* TiMoSi₂C₄ (space group P3m1): HSE06 hybrid DFT electronic DOS in a window of about ±0.2 eV centered on the Fermi energy 0.136 states/eV per atom
* K₂BaPtO₄ (space group I-4m2): r2SCAN meta-GGA electronic DOS in a window of about ±0.2 eV centered on the Fermi energy 1.383 states/eV per atom
* NaBaCdBi (space group P4/nmm): HSE06 hybrid DFT electronic DOS in a window of about ±0.2 eV centered on the Fermi energy 0.310 states/eV per atom
* Au₅Zn₃ (space group P4/mmm), +1.5% biaxial strain in the (001) plane, other dimensions held: HSE03+SOC electronic DOS in a window of about ±0.2 eV centered on the Fermi energy 0.200 states/eV per atom
* Y₃NiZn₂Al₃ (space group P-62m), +1% uniaxial strain along [0001]: vdW-DF3-opt1 electronic DOS in a window of about ±0.2 eV centered on the Fermi energy 0.725 states/eV per atom, total energy per atom referenced to zero strain 0.208 meV/atom, uniaxial stress σ (positive in tension) 0.211 GPa
* SnSb₃ (space group Pmm2): revTPSS (remark: doubtful: it relaxed to a cell whose proportions differ from the given one's by over 8%) electronic DOS in a window of about ±0.2 eV centered on the Fermi energy 0.486 states/eV per atom, average Fermi velocity 6.924 10⁵ m/s, structural energy difference relative to the R-3m form 13.13 meV/atom
* SrMoO3 (space group Imma): r2SCAN+SOC (remark: doubtful) electronic DOS in a window of about ±0.2 eV centered on the Fermi energy 0.404 states/eV per atom
* Mo₃Fe (space group Pm-3n): r2SCAN+rVV10 electronic DOS in a window of about ±0.2 eV centered on the Fermi energy 0.709 states/eV per atom, highest spin moment of any atom 2.578 μB
* ZrRh₂Ga (space group Fm-3m): PBEsol+SOC electronic DOS in a window of about ±0.2 eV centered on the Fermi energy 0.811 states/eV per atom
* Mo₄GaGeC₂ (space group P-6m2), -1.5% uniaxial strain along [0001]: GGA-PBEsol electronic DOS in a window of about ±0.2 eV centered on the Fermi energy 0.520 states/eV per atom, total energy per atom referenced to zero strain 1.845 meV/atom, uniaxial stress σ (positive in tension) -3.023 GPa
* SrAuGe₂ (space group Cmcm), -1% biaxial strain in the (001) plane: r2SCAN meta-GGA electronic DOS in a window of about ±0.2 eV centered on the Fermi energy 0.364 states/eV per atom, total energy per atom referenced to zero strain 0.774 meV/atom, ⟨σ_∥⟩ (tension positive) -0.538 GPa
* Ag₄Co (space group Ibam), +1.5% uniaxial strain along [100], other dimensions held: r2SCAN meta-GGA electronic DOS in a window of about ±0.2 eV centered on the Fermi energy 0.418 states/eV per atom, spin polarization around the Fermi energy -36.15 %, highest spin moment of any atom 2.005 μB, total energy per atom referenced to zero strain 1.219 meV/atom, uniaxial stress σ (positive in tension) 1.613 GPa
* MnPt₆In (space group P4/mmm), +5.4% shear strain between [110] and [001]: r2SCAN-L electronic DOS in a window of about ±0.2 eV centered on the Fermi energy 0.780 states/eV per atom, spin polarization around the Fermi energy 11.20 %, highest spin moment of any atom 3.920 μB, total energy per atom referenced to zero strain 11.11 meV/atom, shearing stress (τ) 4.098 GPa
* beta-MoB (space group Cmcm), +1% biaxial strain in the (100) plane, other dimensions held: HSE06 hybrid DFT electronic DOS in a window of about ±0.2 eV centered on the Fermi energy 0.349 states/eV per atom, average Fermi velocity 7.206 10⁵ m/s, total energy per atom referenced to zero strain 5.061 meV/atom, ⟨σ_∥⟩ (tension positive) 7.839 GPa
* Ru₂BiO₆ (space group P-31m), +3% biaxial strain in the (0001) plane: LAK (remark: doubtful: the average over energy may be far from the value at the Fermi level itself, and can even change the other way) electronic DOS in a window of about ±0.2 eV centered on the Fermi energy 0.743 states/eV per atom
* Nb2TiN3 (space group Immm), +3% biaxial strain in the (100) plane: r2SCAN+D3(BJ) electronic DOS in a window of about ±0.2 eV centered on the Fermi energy 0.422 states/eV per atom, total energy per atom referenced to zero strain 31.51 meV/atom, ⟨σ_∥⟩ (tension positive) 15.88 GPa
* Au5SbS4 (space group P-1): r2SCAN meta-GGA electronic DOS in a window of about ±0.2 eV centered on the Fermi energy 0.048 states/eV per atom
* Rb₂TaBr₆ (space group Fm-3m), on the lattice of K2TaBr6: DFT-LDA electronic DOS in a window of about ±0.2 eV centered on the Fermi energy 0.924 states/eV per atom
* RhCu₅ (space group P4/mmm): AM05 electronic DOS in a window of about ±0.2 eV centered on the Fermi energy 0.681 states/eV per atom
* Cu₂HgSiSeTe₃ (space group Cm), +2% biaxial strain in the (100) plane: GGA-PBEsol electronic DOS in a window of about ±0.2 eV centered on the Fermi energy 0.029 states/eV per atom, total energy per atom referenced to zero strain 7.080 meV/atom, ⟨σ_∥⟩ (tension positive) 2.181 GPa
* Ni₃Mn₃Ga₂ (space group Pmmm), on the lattice of Ni3Zn3Ga2: GGA-PBEsol electronic DOS in a window of about ±0.2 eV centered on the Fermi energy 0.772 states/eV per atom, spin polarization around the Fermi energy -14.27 %, polycrystalline shear modulus in the Voigt-Reuss-Hill approximation 59.96 GPa, Young's modulus (Voigt–Reuss–Hill average) 156.8 GPa, highest spin moment of any atom 3.168 μB, Hill-averaged Poisson ratio 0.307
* CoTi3Cu4 (space group P4mm), on the lattice of CoNi3Cu4: r2SCAN meta-GGA electronic DOS in a window of about ±0.2 eV centered on the Fermi energy 0.876 states/eV per atom
* FePd₆Cu (space group P4/mmm): DFT-LDA electronic DOS in a window of about ±0.2 eV centered on the Fermi energy 1.012 states/eV per atom, spin polarization around the Fermi energy -19.27 %, polycrystalline shear modulus in the Voigt-Reuss-Hill approximation 75.05 GPa, Young's modulus (Voigt–Reuss–Hill average) 202.1 GPa, elastic constant C11 280.9 GPa, elastic constant C12 186.5 GPa
* NbMo₂Se₄Te₂ (space group P3m1): r2SCAN+D3(BJ) electronic DOS in a window of about ±0.2 eV centered on the Fermi energy 0.237 states/eV per atom, spin polarization around the Fermi energy 2.75 %, highest spin moment of any atom 0.363 μB